| Crystal | Space group | Theory | Result |
|---|---|---|---|
| C$_{26}$H$_{26}$Br$_2$O$_2$P$_2$ | P$\bar{1}$ | r2SCAN+rVV10 | electric field gradient (EFG) V$_{zz}$ at bromine nuclei 11.1 ×10²¹ V/m²; η$_Q$(Br) 0.41; unsigned quadrupole coupling constant (QCC) of Br 83.1 MHz; Br NQR frequency ν$_{NQR}$ (highest line) 42.7 MHz |
| Ti$_3$CoZn | P2$_1$/m | r2SCAN | electric field gradient (EFG) V$_{zz}$ at cobalt nuclei -4.22 ×10²¹ V/m²; η$_Q$(Co) 0.76; unsigned quadrupole coupling constant (QCC) of Co 42.9 MHz; Co NQR frequency ν$_{NQR}$ (highest line) 8.62 MHz; electric field gradient (EFG) V$_{zz}$ at zinc nuclei -5.24 ×10²¹ V/m²; η$_Q$(Zn) 0.64 |
| Zr$_3$Mo | P4/mmm | r2SCAN | electric field gradient (EFG) V$_{zz}$ at molybdenum nuclei 3.75 ×10²¹ V/m²; η$_Q$(Mo) 0.00; unsigned quadrupole coupling constant (QCC) of Mo 2.00 MHz; Mo NQR frequency ν$_{NQR}$ (highest line) 0.599 MHz |
| SnP$_2$O$_6$ (stannous metaphosphate) | C222$_1$ | r2SCAN | electric field gradient (EFG) V$_{zz}$ at tin nuclei -18.0 ×10²¹ V/m²; η$_Q$(Sn) 0.20 |
| WFe$_3$ | P4/mmm | r2SCAN | electric field gradient (EFG) V$_{zz}$ at tungsten nuclei 8.88 ×10²¹ V/m²; η$_Q$(W) 0.00 |
| CsFeH3CP2O10 | P21/c | r2SCAN+U+rVV10 | electric field gradient (EFG) V$_{zz}$ at cesium nuclei -10.2 ×10²¹ V/m²; η$_Q$(Cs) 0.46; unsigned quadrupole coupling constant (QCC) of Cs 0.844 MHz; Cs NQR frequency ν$_{NQR}$ (highest line) 0.177 MHz; electric field gradient (EFG) V$_{zz}$ at iron nuclei -1.94 ×10²¹ V/m²; η$_Q$(Fe) 0.66 |
| ZnPdGaO4 | C2/m | r2SCAN | electric field gradient (EFG) V$_{zz}$ at zinc nuclei -2.28 ×10²¹ V/m²; η$_Q$(Zn) 0.69; unsigned quadrupole coupling constant (QCC) of Zn 6.72 MHz; Zn NQR frequency ν$_{NQR}$ (highest line) 1.87 MHz |
| DyRh2Zn20 | Fd-3m | r2SCAN | electric field gradient (EFG) V$_{zz}$ at dysprosium nuclei 0.00 ×10²¹ V/m²; electric field gradient (EFG) V$_{zz}$ at rhodium nuclei -5.66 ×10²¹ V/m²; η$_Q$(Rh) 0.00 |
| BaSrRuO$_4$ | I4mm | r2SCAN | electric field gradient (EFG) V$_{zz}$ at barium nuclei -2.24 ×10²¹ V/m²; η$_Q$(Ba) 0.00; unsigned quadrupole coupling constant (QCC) of Ba 12.8 MHz; Ba NQR frequency ν$_{NQR}$ (highest line) 6.38 MHz; electric field gradient (EFG) V$_{zz}$ at strontium nuclei -1.69 ×10²¹ V/m²; η$_Q$(Sr) 0.00 |
| Sr$_2$CuO$_2$Cl | R$\bar{3}$m | r2SCAN | electric field gradient (EFG) V$_{zz}$ at strontium nuclei 10.6 ×10²¹ V/m²; η$_Q$(Sr) 0.00; unsigned quadrupole coupling constant (QCC) of Sr 78.5 MHz; Sr NQR frequency ν$_{NQR}$ (highest line) 13.1 MHz; electric field gradient (EFG) V$_{zz}$ at copper nuclei -10.0 ×10²¹ V/m²; η$_Q$(Cu) 0.00 |
| Cs2CaMgBi2 | P-4m2 | r2SCAN+rVV10 | electric field gradient (EFG) V$_{zz}$ at cesium nuclei -1.44 ×10²¹ V/m²; η$_Q$(Cs) 0.13; unsigned quadrupole coupling constant (QCC) of Cs 0.119 MHz; Cs NQR frequency ν$_{NQR}$ (highest line) 0.026 MHz; electric field gradient (EFG) V$_{zz}$ at calcium nuclei 0.83 ×10²¹ V/m²; η$_Q$(Ca) 0.00 |
| V$_4$GaSnN$_2$ | P$\bar{6}$m2 | r2SCAN | electric field gradient (EFG) V$_{zz}$ at nitrogen nuclei -0.24 ×10²¹ V/m²; η$_Q$(N) 0.00; unsigned quadrupole coupling constant (QCC) of N 0.121 MHz; N NQR frequency ν$_{NQR}$ (highest line) 0.091 MHz |
| 6H-Ba$_3$EuRu$_2$O$_9$ | - | r2SCAN | electric field gradient (EFG) V$_{zz}$ at ruthenium nuclei -9.39 ×10²¹ V/m²; η$_Q$(Ru) 0.00; unsigned quadrupole coupling constant (QCC) of Ru 104 MHz; Ru NQR frequency ν$_{NQR}$ (highest line) 31.3 MHz |
| KFe$_3$Cl$_{12}$ | R3c | r2SCAN+U+rVV10 | electric field gradient (EFG) V$_{zz}$ at potassium nuclei 0.02 ×10²¹ V/m²; electric field gradient (EFG) V$_{zz}$ at iron nuclei -2.09 ×10²¹ V/m²; η$_Q$(Fe) 0.81 |
| Zn$_2$GeSiAs$_4$ | I$\bar{4}$ | r2SCAN | electric field gradient (EFG) V$_{zz}$ at germanium nuclei -0.062 ×10²¹ V/m²; η$_Q$(Ge) 0.00; unsigned quadrupole coupling constant (QCC) of Ge 0.294 MHz; Ge NQR frequency ν$_{NQR}$ (highest line) 0.049 MHz; electric field gradient (EFG) V$_{zz}$ at silicon nuclei 0.117 ×10²¹ V/m²; η$_Q$(Si) 0.00 |
| Mg2Au5Zn | Pbam | r2SCAN | electric field gradient (EFG) V$_{zz}$ at magnesium nuclei 0.23 ×10²¹ V/m²; η$_Q$(Mg) 0.53; unsigned quadrupole coupling constant (QCC) of Mg 1.12 MHz; Mg NQR frequency ν$_{NQR}$ (highest line) 0.319 MHz; electric field gradient (EFG) V$_{zz}$ at zinc nuclei 2.58 ×10²¹ V/m²; η$_Q$(Zn) 0.66 |
| Y2PtGa10 | I4/mmm | r2SCAN | electric field gradient (EFG) V$_{zz}$ at yttrium nuclei 2.85 ×10²¹ V/m²; η$_Q$(Y) 0.00 |
| GdCrSO6 | P-31c | r2SCAN+U | electric field gradient (EFG) V$_{zz}$ at oxygen nuclei 14.7 ×10²¹ V/m²; η$_Q$(O) 0.43; unsigned quadrupole coupling constant (QCC) of O 9.09 MHz; O NQR frequency ν$_{NQR}$ (highest line) 2.64 MHz |
| AgPdSe$_4$ | P2/m | r2SCAN | electric field gradient (EFG) V$_{zz}$ at silver nuclei 9.75 ×10²¹ V/m²; η$_Q$(Ag) 0.24 |
| Rb2CeAcS4 | P2/m | r2SCAN+rVV10 | electric field gradient (EFG) V$_{zz}$ at actinium nuclei 16.8 ×10²¹ V/m²; η$_Q$(Ac) 0.31 |
| Nb$_2$Cr$_3$Ir | P6$_3$/mmc | r2SCAN | electric field gradient (EFG) V$_{zz}$ at niobium nuclei 1.69 ×10²¹ V/m²; η$_Q$(Nb) 0.87; unsigned quadrupole coupling constant (QCC) of Nb 13.1 MHz; Nb NQR frequency ν$_{NQR}$ (highest line) 2.04 MHz; electric field gradient (EFG) V$_{zz}$ at chromium nuclei -1.71 ×10²¹ V/m²; η$_Q$(Cr) 0.42 |
| CeMoO4Cl | P21/c | r2SCAN+U | electric field gradient (EFG) V$_{zz}$ at molybdenum nuclei 9.29 ×10²¹ V/m²; η$_Q$(Mo) 0.13; unsigned quadrupole coupling constant (QCC) of Mo 4.94 MHz; Mo NQR frequency ν$_{NQR}$ (highest line) 1.48 MHz; electric field gradient (EFG) V$_{zz}$ at chlorine nuclei -3.37 ×10²¹ V/m²; η$_Q$(Cl) 0.73 |
| TiOF$_2$ (titanyl fluoride) | C222$_1$ | r2SCAN | electric field gradient (EFG) V$_{zz}$ at titanium nuclei -3.83 ×10²¹ V/m²; η$_Q$(Ti) 0.47; unsigned quadrupole coupling constant (QCC) of Ti 22.9 MHz; Ti NQR frequency ν$_{NQR}$ (highest line) 4.79 MHz |
| YPd$_6$Cu$_5$ | Cmmm | r2SCAN | electric field gradient (EFG) V$_{zz}$ at yttrium nuclei 0.66 ×10²¹ V/m²; η$_Q$(Y) 0.31 |
| Sc$_2$PdAgGa$_4$ | Amm2 | r2SCAN | electric field gradient (EFG) V$_{zz}$ at palladium nuclei 3.56 ×10²¹ V/m²; η$_Q$(Pd) 0.69; unsigned quadrupole coupling constant (QCC) of Pd 56.8 MHz; Pd NQR frequency ν$_{NQR}$ (highest line) 15.8 MHz; electric field gradient (EFG) V$_{zz}$ at silver nuclei 3.47 ×10²¹ V/m²; η$_Q$(Ag) 0.26 |
| Pt9ZnSn2 | P4/mmm | r2SCAN | electric field gradient (EFG) V$_{zz}$ at zinc nuclei -0.15 ×10²¹ V/m²; η$_Q$(Zn) 0.00; unsigned quadrupole coupling constant (QCC) of Zn 0.437 MHz; Zn NQR frequency ν$_{NQR}$ (highest line) 0.131 MHz; electric field gradient (EFG) V$_{zz}$ at tin nuclei 1.13 ×10²¹ V/m²; η$_Q$(Sn) 0.00 |
| Ti$_3$CrAl$_2$ | Cmmm | r2SCAN | electric field gradient (EFG) V$_{zz}$ at chromium nuclei 1.28 ×10²¹ V/m²; η$_Q$(Cr) 0.57; unsigned quadrupole coupling constant (QCC) of Cr 4.63 MHz; Cr NQR frequency ν$_{NQR}$ (highest line) 2.44 MHz |
| CaZn$_2$(BO$_3$)$_2$ | P$\bar{3}$ | r2SCAN+rVV10 | electric field gradient (EFG) V$_{zz}$ at calcium nuclei -2.13 ×10²¹ V/m²; η$_Q$(Ca) 0.00; unsigned quadrupole coupling constant (QCC) of Ca 2.11 MHz; Ca NQR frequency ν$_{NQR}$ (highest line) 0.451 MHz; electric field gradient (EFG) V$_{zz}$ at zinc nuclei 17.5 ×10²¹ V/m²; η$_Q$(Zn) 0.00 |
| CsYAuTe$_3$ | Cmcm | r2SCAN+rVV10 | electric field gradient (EFG) V$_{zz}$ at cesium nuclei 5.35 ×10²¹ V/m²; η$_Q$(Cs) 0.49; unsigned quadrupole coupling constant (QCC) of Cs 0.443 MHz; Cs NQR frequency ν$_{NQR}$ (highest line) 0.093 MHz; electric field gradient (EFG) V$_{zz}$ at yttrium nuclei -3.49 ×10²¹ V/m²; η$_Q$(Y) 0.81 |
| Ca$_2$PuTiN$_4$ | P2/m | r2SCAN | electric field gradient (EFG) V$_{zz}$ at titanium nuclei -4.06 ×10²¹ V/m²; η$_Q$(Ti) 0.35; unsigned quadrupole coupling constant (QCC) of Ti 24.3 MHz; Ti NQR frequency ν$_{NQR}$ (highest line) 5.14 MHz |
| MgSnTeO$_6$ | P$\bar{3}$1c | r2SCAN | electric field gradient (EFG) V$_{zz}$ at tellurium nuclei 3.91 ×10²¹ V/m²; η$_Q$(Te) 0.00; electric field gradient (EFG) V$_{zz}$ at oxygen nuclei -11.1 ×10²¹ V/m²; η$_Q$(O) 0.82; unsigned quadrupole coupling constant (QCC) of O 6.87 MHz; O NQR frequency ν$_{NQR}$ (highest line) 1.87 MHz |
| Ca$_3$GaBi$_3$ | Pnma | r2SCAN+rVV10 | electric field gradient (EFG) V$_{zz}$ at gallium nuclei -0.94 ×10²¹ V/m²; η$_Q$(Ga) 0.66; unsigned quadrupole coupling constant (QCC) of Ga 3.89 MHz; Ga NQR frequency ν$_{NQR}$ (highest line) 2.08 MHz |